Computed values

diamond cubic Si, Au$_\text{Si}$ center, q = 0, S = 1/2, approximately C1 symmetry
functional: r2SCAN on HSE06 geometries
remark: not the lowest state that a search found; the ground state is unsure
total spin population on the Au atoms: 0.16 electrons
total spin population on the Si atoms: 0.84 electrons